Computed values

1. TiNbTc<sub>2</sub>(2 1 0) surface (Fm-3m): r²SCAN E<sub>vac</sub> − E<sub>F</sub> 4.0 eV
2. FeSb<sub>2</sub>O<sub>6</sub> (P4<sub>2</sub>/mnm): r²SCAN (remark: the magnetic order is undecided) magnetic moment 0.5 μ_B/atom
3. CsNaTiO3 (Cmcm), interstitial H: the study of a defect (r2SCAN, against HSE06's band edges) mid-gap defect formation energy in the most favourable chemical-potential limit 0.96 eV
4. antiperovskite La<sub>3</sub>SnN: r²SCAN volume 27 Å³ per atom
5. KGd(CO<sub>3</sub>)<sub>2</sub>(01-12) surface (P3m1): r²SCAN surface energy σ 0.3 J/m2
6. ScTeSe<sub>2</sub> (Cmcm): r2SCAN+D4 modulus of rigidity 24 GPa, E-modulus 63 GPa
7. ZnAl<sub>2</sub>GeN<sub>4</sub> (Pmn2<sub>1</sub>): DD-RSH-CAM with spin-orbit coupling theoretical energy by which the lowest direct gap exceeds the band gap with the DD-RSH-CAM functional 0.00 eV
8. MnCoAl<sub>5</sub>(1 0 1) surface (P4/mmm): r²SCAN surface energy σ 1.5 J/m2